Computed values

1. Sc₂YN₃ (Pmmn): PBEsol formation energy from the elements -1.97 eV atom⁻¹
2. In₂Al₂N₃P (P3m1): LDA formation energy from the elements -0.63 eV atom⁻¹
3. ZrVGa (I4/mmm): PBEsol formation energy from the elements -0.41 eV atom⁻¹
4. RhTaO4 (I41md): PBEsol formation energy from the elements -2.00 eV atom⁻¹
5. MgHfCoGa (F-43m): HSE06 (remark: doubtful: a missing or small moment may come from starting with too little spin, or none) formation energy from the elements -0.03 eV atom⁻¹
6. ScCu₂Ga (P4/mmm): HSE06 formation energy from the elements -0.22 eV atom⁻¹
7. SrYLiSe3 (Cmcm): r2SCAN formation energy from the elements -2.08 eV atom⁻¹
8. MgZnAl (P-62m): PET-OMAD-S (machine-learned potential) formation energy from the elements -0.06 eV atom⁻¹
9. Laves phase RbBi₂: MACE-MPA-0 (machine-learned potential) formation energy from the elements -0.28 eV atom⁻¹
10. ordered Fe₄CoSn₀.₅Si₀.₅ (I4/mmm): PET-OMat-S (machine-learned potential) formation energy from the elements 0.01 eV atom⁻¹
11. Cs₂AuPbF₆ (Fm-3m): PBEsol formation energy from the elements -2.04 eV atom⁻¹
12. RuRh2Al3 (P4/mmm): MS1 formation energy from the elements -1.10 eV atom⁻¹